First-principles data

Calculations on a 2D slab of TiSnTeS3 with DFT-HSE06 (remark: doubtful) yield a vacuum work function of 5.7 eV.

With DFT-HSE06, we obtain for a 2D slab of ordered NbS1.5Te0.5 (+0.8% uniaxial strain along the shortest lattice vector) (remark: doubtful) a vacuum work function of 6.0 eV.

With SCAN+rVV10, we obtain for a 2D slab of ordered GeS1.5Te0.5 (-1.6% in-plane biaxial strain) (remark: doubtful) a vacuum work function of 5.3 eV.

With rVV10, we obtain for a 2D slab of niobium sulfide (NbS2) (uniaxial strain of +2% in the sheet plane, transverse to the shortest primitive vector) a vacuum work function of 5.5 eV.

Calculations on a 2D slab of titanium sulfide (TiS2) with DFT (LDA) (remark: doubtful) yield a vacuum work function of 5.9 eV.

Calculations on a 2D slab of molybdenum rhenium sulfide (MoReS4) with DFT-r2SCAN yield a vacuum work function of 4.5 eV.

Calculations on a 2D slab of VPtSe2Te2 (lattice fixed to that of TaPtSe2Te2) with optB86b-vdW (remark: doubtful) yield a vacuum work function of 4.6 eV.

With TASK, we obtain for a sheet of WReSeS3 (+1% uniaxial strain along a shortest lattice vector) (remark: doubtful) a vacuum work function of 4.0 eV.

With DFT-PBEsol, we obtain for a 2D slab of tantalum sulfide (TaS2) (uniaxial strain of +1.2% in the sheet plane, transverse to the shortest primitive vector) a vacuum work function of 6.0 eV.

With DFT-PBEsol, we obtain for a 2D slab of niobium tin selenide (NbSnSe4) (+2% in-plane biaxial strain) a vacuum work function of 5.5 eV.

With r²SCAN+rVV10, we obtain for a sheet of TaMoS2Se2 (+1% uniaxial strain along a shortest lattice vector) (remark: doubtful) a vacuum work function of 6.0 eV.

With DFT (LDA), we obtain for a 2D slab of WSeTe a vacuum work function of 4.8 eV.